First-principles data

DFT-r2SCAN run on cubic TiN (space group Fm-3m, cubic), isolated 0.64 nm thick (100) slab, slab of 3 atomic layers, ordered F adlayer (5.6 atoms/nm²) on the top surface finished: N(E_F) per atom of the conductor = 0.337 states/(eV atom)
ωB97M-V/C-PCM//B3LYP-D4 run on the aqueous cleavage of the Si-C bond of SiF3-CH3 (a cluster model of a low-k organosilicate) by HF, 1 further explicit water, etchant at 1 mol/L, associative path (remark: this method missed its lab check; the change with temperature is unreliable) finished: log10 of the reaction rate per bond in 1/s from the Eyring equation at 80 °C with 1 M etchant = -11.8
r2SCAN+rVV10 run on (2×1) Si(001) at zero adsorbate coverage, reaction SbH3(g) → SbH2* + H* (dissociative adsorption) at facing atoms of two dimer rows (bare Si and bare Si), cell area 2.36 nm² (remark: not checked against measurements; a state with two lone dangling bonds may have a lower, spin-polarized form) finished: ΔE from reactants at infinite separation to product = -2.49 eV
r2SCAN-D4//ωB97X-D3(BJ) run on polar dissociation of an isolated BH2(CO) molecule to BH2⁻ and CO⁺ by electron impact (remark: not checked against measurements; a ground state's spin is unsure) finished: minimum energy thermochemically required for the reaction at 0 K = 15.95 eV
HSE06 on r2SCAN geometries run on underdense amorphous InGaZnO4 of density 4.75 g/cm³, O atom (bonded to 2 In and 1 Ga at 1.86 to 2.14 Å), defect-free quenched configuration #1 (remark: such values missed their lab check; a learned potential made the glass) finished: ¹⁷O QCC (C_Q) = 5.29 MHz
r2SCAN+rVV10 run on HfI4 on an otherwise clean W(110) surface, associative (non-dissociative) adsorption at 0.88 nm⁻² (remark: partly dissociated, with a bond stretched by over 18%) finished: energy cost of deforming the surface to its adsorbed geometry = 0.23 eV, adsorbate strain energy (distortion/interaction analysis) = 3.83 eV, adsorbate-slab interaction energy, excluding deformation energies = -9.58 eV, nonlocal vdW term of the adsorption energy = -1.26 eV, ΔZPE_ads = 0.01 eV, maximum harmonic frequency of the adsorbate = 192 cm⁻¹
PBE0-D3(BJ)//ωB97X-D3(BJ) run on gaseous MnCp2, name: bis(cyclopentadienyl)manganese (remark: not checked against measurements) finished: VDE of the anion = 0.52 eV
r2SCAN+rVV10 run on H2 on the (001) face of fluorinated monoclinic HfO2 with 7.6 bridging F/nm², associative (non-dissociative) adsorption at 0.95 nm⁻² (remark: not checked against measurements; one of several forms of this termination; the surface is metastable, as it has a lower form) finished: binding energy to the surface (negative if bound) = -0.22 eV
DFT-r2SCAN run on hexagonal Ru (space group P6_3/mmc, hexagonal), ruthenium vacancy at the (0001) I1 stacking fault finished: V_rel (far from the fault) = -4.2 Å³
DFT-PBEsol run on antimony-doped tetragonal Hf0.5Zr0.5O2 (space group P42/nmc) with Sb on 18.8% of its cation sites and compensating vacancies on 4.69% of its O sites, stress-free, Hf13Zr13Sb6O61 SQS supercell, one configuration (remark: not checked against measurements; the tetragonal cell is distorted, and is tetragonal only on average) finished: shortest pseudocubic lattice parameter = 5.123 Å, intermediate pseudocubic lattice constant = 5.153 Å, longest edge of the pseudocubic cell = 5.163 Å
HSE06 ΔSCF on r2SCAN+rVV10 geometries run on amorphous SiO2 with 4.1 OH per nm², Zr atom (in C12H34N4Zr; bonded to 4 N, and to O of the surface) of reacted Zr(NEtMe)4 (turned into C12H34N4Zr (with H2 from the slab, on O)), coverage 0.69 per nm² (remark: not checked against measurements; one small patch, and a learned potential made the glass; the surface is metastable, as it has a lower form; other products may be lower; less sure for a transition metal in a compound) finished: core-level Zr 3d5/2 binding-energy shift (relative to Zr bonded to 4 N in gaseous Zr(NEtMe)4) = 1.90 eV
rev-vdW-DF2 run on W(CH3NCH2)(N(CH3)2) adsorbed on Si-terminated tetragonal WSi2(112) finished: net Bader charge of the adsorbate = -0.93 e, ΔΦ (after minus before adsorption) at one adsorbate per 1.24 nm² = -1.06 eV, maximum harmonic vibrational wavenumber of the adsorbate = 3013 cm⁻¹